Computed values

addition reaction WOCl<sub>4</sub> + SiH<sub>2</sub>Cl<sub>2</sub> → W(SiH<sub>2</sub>ClO)Cl<sub>5</sub> in the gas phase | ωB97X-D3(BJ) | W Hirshfeld charge (first reactant) 0.69 e | r(Si-Cl) for the reacting bond of reactant 2 2.04 angstrom | second-reactant Mayer bond order for the Si–Cl bond that undergoes reaction 1.18 | net atomic charge of Si in the second reactant from Hirshfeld analysis 0.35 e
gas-phase oxidative addition WCp2 + H2 → WH2Cp2 | ωB97X-D3(BJ) | W Hirshfeld charge (first reactant) 0.20 e | length of the H-H bond of the second reactant that undergoes reaction 0.76 angstrom | second-reactant H–H Mayer bond order for the bond that reacts 1.00